| Compound | Space group | Case | observed | Method | Calculated VBM–CBM gap [eV] |
|---|---|---|---|---|---|
| tetragonal Al$_{3}$AsSb$_{2}$ | I-4m2 | - | - | r2SCAN | 1.31 |
| trigonal AsCaMg$_{2}$P | P3m1 | - | - | evGW0@r2SCAN | 2.52 |
| triclinic AlHgSeTe$_{3}$Tl | P1 | - | - | PBEsol+D3(BJ) | 0.50 |
| InAl3P3Sb | P3m1 | on the lattice of InGa3P3Sb | - | GW (G₀W₀@r2SCAN) | 1.32 |
| cubic Sc$_{2}$Se$_{4}$Sr | Fd-3m | - | - | B1WC | 2.67 |
| tetragonal Pd$_{3}$Rh | I4/mmm | - | - | HSE12s | 0.00 |
| AuSn | Cmcm | - | AuSn (B8_1, P63/mmc): band gap 0 eV (a metal, no gap) | HISS | 0.00 |
| MgBiSbF8 | Cm | - | - | DD-RSH-CAM | 8.08 |